Computed values

CrNaO2 [C2/m] by LDA → largest local spin magnetic moment μ_spin 2.886 Bohr magnetons
γ-HMnO2, at a pressure of 16 GPa by WC → largest local spin magnetic moment μ_spin 3.288 Bohr magnetons